Calculated properties

[r2SCAN+rVV10] borophosphosilicate glass with a 3:2:14 molar ratio of boron to phosphorus to silicon (model composition Si28B6P4O75), reaction P-O + HBr → P-Br + H-O of one molecule with one P-O bond, at one 1.56 Å bond picked for a low transition state, with the attacked P bonded to 4 O, and the leaving O to 1 B and 1 P at an angle of 110° to the bond, before the molecule comes (remark: the glass is a bond-switching model): net Bader charge of the phosphorus atom under attack = 3.74 e, leaving O Bader charge = -1.58 e